Computed values

crystal & case & theory & remark & result \\
\hline
a-InGaZnO (In:Ga:Zn = 4:2:3) & In atom (bonded to 6 O at 2.11 to 2.33 Å), defect-free, quenched sample 1 & r2SCAN with semicore states & such values missed their lab check, which had only other elements; a learned potential made the glass & ¹¹⁵In nuclear quadrupole coupling constant (C_Q) 197 MHz \\
a-InGaO (In:Ga = 2:1) & In atom (bonded to 5 O; 3.63 Å from the defect) at an O vacancy holding two H (charge 0; as two H on metals; the missing O was bonded to 3 In and 1 Ga; nearest metals Ga at 1.9 Å, In at 2.2 Å, In at 2.3 Å, In at 2.5 Å and In at 3.4 Å) & HSE06 on r2SCAN geometries & such values missed their lab check, which had only other elements; a learned potential made the glass & ¹¹⁵In nuclear quadrupole coupling constant (C_Q) -198 MHz \\
amorphous InGaZnO4 (a-InGaZnO4) & In atom (bonded to 5 O; to 6 O without the defect; 3.50 Å from the defect) at an O vacancy holding one H (charge -1; as H on metal; the missing O was bonded to 1 In, 2 Ga and 1 Zn; nearest metals Ga at 2.0 Å, Zn at 2.0 Å, Ga at 2.2 Å, In at 2.4 Å and Zn at 3.3 Å) & HSE06 on r2SCAN geometries & such values missed their lab check, which had only other elements; a learned potential made the glass; it may ionize in a larger cell; metals trap two of the electrons, and in HSE06 such forms are almost never as stable as charge +1 & ¹¹⁵In nuclear quadrupole coupling constant (C_Q) -235 MHz \\
amorphous In-Ga-Zn oxide (In:Ga:Zn = 10:1:1) & In atom (bonded to 6 O; 3.66 Å from the defect) at interstitial H (charge -1; as a hydroxyl; nearest metals In at 2.5 Å, In at 2.6 Å, In at 2.8 Å, In at 2.8 Å and Zn at 3.4 Å) & HSE06 on r2SCAN geometries & such values missed their lab check, which had only other elements; a learned potential made the glass; it may ionize in a larger cell; metals trap two of the electrons, and in HSE06 such forms are almost never as stable as charge +1; the sign means little, as η is near 1 & ¹¹⁵In nuclear quadrupole coupling constant (C_Q) -212 MHz \\
a-InGaZnO (In:Ga:Zn = 2:1:1) & In atom (bonded to 6 O; 2.81 Å from the defect) at interstitial H (charge +1; as a hydroxyl; nearest metals In at 2.5 Å, Ga at 2.7 Å, In at 2.7 Å, In at 2.8 Å and In at 3.1 Å) & HSE06 on r2SCAN geometries & such values missed their lab check, which had only other elements; a learned potential made the glass & ¹¹⁵In nuclear quadrupole coupling constant (C_Q) -227 MHz \\
a-InGaZnO (In:Ga:Zn = 2:1:2) & In atom (bonded to 6 O; 2.62 Å from the defect) at an O vacancy holding one H (charge +1; as H on metal; the missing O was bonded to 2 In and 2 Zn; nearest metals Zn at 1.8 Å, Zn at 1.9 Å, In at 2.2 Å, In at 2.6 Å and Ga at 3.4 Å) & HSE06 on r2SCAN geometries & such values missed their lab check, which had only other elements; a learned potential made the glass & ¹¹⁵In nuclear quadrupole coupling constant (C_Q) 228 MHz \\
amorphous In-Ga-Zn oxide (In:Ga:Zn = 2:2:1) & In atom (bonded to 6 O and 1 H; to 6 O without the defect; 2.17 Å from the defect) at interstitial H (charge -1; as H on metal; nearest metals In at 2.0 Å, Ga at 2.1 Å, In at 2.2 Å, Ga at 2.6 Å and Ga at 3.0 Å) & LAK on r2SCAN geometries & such values missed their lab check, which had only other elements; a learned potential made the glass; usually not the lowest form at this charge & ¹¹⁵In nuclear quadrupole coupling constant (C_Q) -279 MHz \\
amorphous In-Ga-Zn oxide (In:Ga:Zn = 5:1:6) & In atom (bonded to 5 O at 2.08 to 2.26 Å), defect-free, quenched sample 4 & HSE06 on r2SCAN geometries & such values missed their lab check, which had only other elements; a learned potential made the glass; the sign means little, as η is near 1 & ¹¹⁵In nuclear quadrupole coupling constant (C_Q) 143 MHz \\
amorphous In2O3 (a-In2O3) & In atom (bonded to 5 O; 3.64 Å from the defect) at an O vacancy (charge +2; the missing O was bonded to 3 In; nearest metals In at 2.5 Å, In at 2.7 Å, In at 2.8 Å, In at 2.9 Å and In at 3.6 Å) & r²SCAN & such values missed their lab check, which had only other elements; a learned potential made the glass & ¹¹⁵In nuclear quadrupole coupling constant (C_Q) 183 MHz; EFG asymmetry parameter η 0.69 \\
a-InGaZnO (In:Ga:Zn = 4:1:1) & In atom (with a share of the trapped electrons; neighbours O at 2.11, 2.23, 2.27 and 2.32 Å; nearest metal Zn at 2.53 Å; 2.53 Å from the defect) at interstitial H (charge -1; as a hydroxyl; nearest metals Zn at 2.3 Å, In at 2.5 Å, In at 2.6 Å, In at 2.6 Å and In at 2.8 Å) & HSE06 on r2SCAN geometries & such values missed their lab check, which had only other elements; a learned potential made the glass; it may ionize in a larger cell; metals trap two of the electrons, and in HSE06 such forms are almost never as stable as charge +1 & ¹¹⁵In nuclear quadrupole coupling constant (C_Q) -346 MHz; EFG asymmetry parameter η 0.18 \\